{"formula": "CuAu-ordered AlGaN2", "case": "+0.5% biaxial strain in the (001) plane", "xc": "GW (G₀W₀@PBE)", "calculated VBM–CBM gap [eV]": 4.3}